When the scandium cobalt phosphide Sc2Co12P7 (space group P-6) is calculated with r2SCAN meta-GGA, the density is 7.08 g/cm³.
We ran r2SCAN+rVV10 on AgCuAs2Se4 (space group Fmm2) and found that its density is 6.42 g/cm³.